single V adatom on the Ru(10-10) surface; PBEsol; distance to the nearest Ru atom (at its lowest site): 2.34 Å; height above the clean surface's outermost atom (at its lowest site): 1.26 Å; Bader charge (at its lowest site): 0.83 e; magnitude of its Hirshfeld spin moment (at its lowest site): 0.00 μB